LDA predicts that Fe12Ga2SiGe (I4/mmm) (remark: doubtful: it includes the strain energy of another functional's geometry) has an alloy formation enthalpy from the P4/mmm parent compounds Fe6GaSi and Fe6GaGe of -0.148 meV/atom.